compound & symmetry & case & theory & computed band gap [eV] \\
\hline
Ga$_{2}$Co$_{3}$Fe (110) surface & P4/mmm & film 4.0 angstroms in thickness & GGA-PBEsol & 0.00 \\